crystal & symmetry & case & functional & remark & formation energy E_f [eV] \\
\hline
BaSiB₂Se₆ & #1 & neutral V_Se center, lattice site 1a (0.13 0.32 0.55), μ_Se at the Se-rich limit & r²SCAN & - & 2.2 \\
ordered Ga₀.₂₅Al₁.₇₅O₃ & #148 & neutral V_Al center, Al-rich chemical potential, lattice site 6c, frac. coords. [0, 0, 0.35] & r²SCAN & - & 12.9 \\
TaAl₃Sr₃Si₂O₁₄ & #150 & neutral V_Sr center, strontium-rich environment & r²SCAN & - & 11.2 \\
GaVFe₂ & #225 & neutral v_V center, vanadium-rich environment & r²SCAN & ends as Fe on V's site beside a vacancy of Fe & 1.7 \\
CuNbO3 & P21/c & neutral O vacancy, site 4e at 0.05 0.06 0.81, O-rich & r²SCAN & - & 4.4 \\
VTaO₅ & #14 & neutral v_V center, Wyckoff 4e, x = 0.35, y = 0.24, z = 0.91, vanadium-rich growth conditions & r²SCAN & - & 12.6 \\
Mo₇La₇O₃₀ & #148 & neutral V_O center, 18f site at (0.1, 0.24, 0.64), O-rich conditions & r²SCAN+U & - & 3.7 \\
SnAuMn & #216 & neutral V_Sn center, tin-rich environment & r²SCAN & - & 2.4 \\